HNSr (space group No. 107) was studied in HSE06, where its computed band gap equals 3.0 eV.
Within HSEsol, the (1 0 0) surface plane of CuInMg2S4 (space group No. 121) (11.2 Å thick film) (remark: doubtful: it includes the strain energy of another functional's geometry) is found to have a surface energy of 1.2 J/m².